## Bi2W3O12 in Pca21
HSE06 results
calculated minimum direct band gap: 3.48 eV
calculated Eg (with SOC): 3.41 eV

## Bi3OTe3 in P63/m, (10-11) surface
r2SCAN+rVV10 results
specific surface energy: 0.32 J/m2

## Y3ReO7 in C2221
r2SCAN results
maximum atomic magnetic moment μ_max: 0.85 Bohr magnetons
magnetic polarization J: 0.00 T
energy of the lowest non-ferromagnetic order relative to the ferromagnetic state: -41 meV per magnetic atom

## orthorhombic In₂LaNi in Cmcm
r2SCAN results
formation enthalpy: -0.53 eV/atom

## TiP in P63/mmc
r2SCAN results
formation enthalpy: -1.31 eV/atom
measured: formation enthalpy -283 kJ/mol, or -1.47 eV/atom (hexagonal, 298 K)

## trigonal AlC₃NSi₃ in P3m1
r2SCAN results
volume: 10.3 Å³/atom

## tetragonal IrZr₃ in I-42m
r2SCAN results
formation enthalpy: -0.57 eV/atom

## tetragonal GaKPo₂ in I4/mcm
r2SCAN results
volume: 35.0 Å³/atom

## monoclinic Nb₅O₃₀V₇ in Pm
DD-r2SCANH with spin-orbit coupling results
DD-r²SCANH direct–fundamental gap difference Eg,dir − Eg: 0.26 eV

## Rb2CaSbO3F3 in R3m
r2SCAN results
magnetic moment: 0.00 μB per atom

## monoclinic Co₅Na₂O₁₀ in P2₁/m
r2SCAN+U+rVV10 results
B0: 90 GPa

## (101)-oriented tetragonal AlGaO₆Te surface in P4₂nm
r2SCAN results
specific surface energy: 1.38 J/m2

## monoclinic Cs₂GeSe₃ in C2/m
r2SCAN results
B0: 13 GPa

## trigonal Al₄Hf₆N₁₃Na₂Rb in P-3m1
r2SCAN+rVV10 results
volume: 12.3 Å³/atom

## (110)-oriented cubic AlFeOsTa surface in F-43m, nonmagnetic calculation
r2SCAN results
work function Φ: 4.71 eV

## cubic Al₄La₃O₁₂Sr in Im-3m
r2SCAN results
B0: 200 GPa

## (110)-oriented orthorhombic B₂LaRu₂ surface in Fddd
r2SCAN+rVV10 results
specific surface energy: 2.06 J/m2

## rhombohedral Cd₄S₅Zn in R3m
r2SCAN results
splitting between the lowest and next conduction bands at the conduction band minimum: 1.23 eV
smallest separation ΔE_min to the next band for near-edge hole states: 0.00 eV
smallest principal effective mass of holes: 0.76 m₀
hole effective mass in the heaviest direction: 3.44 m₀
absolute VBM offset between spin channels: 0.00 eV
VB1–VB2 splitting at the VBM: 0.00 eV

## tetragonal As₄Ho₃O₁₆Tl in P-4m2
r2SCAN+rVV10, averaged at 300 K results
average effective mass of holes: 3.22 m₀

## hexagonal Te₂Zr in P6₃mc
r2SCAN+rVV10 results
interlayer slip barrier per unit area: 1.39 meV/Å²
sliding energy barrier (higher value if there are two interlayer gaps): 1.39 meV/Å²

## hexagonal GaInTe₂ in P6₃mc, interstitial H atom
the study of a defect (r2SCAN+rVV10, against HSE06's band edges) results
formation energy of the defect with the Fermi level at mid-gap, under growth conditions that favour it: 1.44 eV

## orthorhombic Ca₂O₄Sn in Pbam
DD-RSH-CAM with spin-orbit coupling results
calculated excess of the smallest direct bandgap over the fundamental bandgap at the DD-RSH-CAM level: 0.19 eV

## (010)-oriented orthorhombic HInO₅Se surface in Pnma
r2SCAN results
remark: about 1.1 eV more on a face of like energy; the crystal distorts in a learned potential
E_vac − E_VBM (semilocal DFT): 8.55 eV
semilocal electron affinity χ = E_vac − EC: 5.42 eV

## tetragonal C₂KO₆Sc in I-42d
HSE06 results
calculated energy gap: 6.69 eV